Calculated properties

RPBE ΔSCF on r²SCAN+rVV10 geometries predicts that an I atom (bonded to H, and to Ni of the surface) of intact adsorbed HI on bare NiSi(010), in the setting Pnma, whose b is the shortest axis (coverage 0.89 per nm²) (remark: not checked against measurements; the thin slab distorts; the surface is metastable, as it has a lower form; at best metastable, as a reacted form is lower) has a core-level I 3d5/2 binding-energy shift (relative to I bonded to H in gaseous HI, after adding the adsorbate-free surface's work function) of -2.20 eV.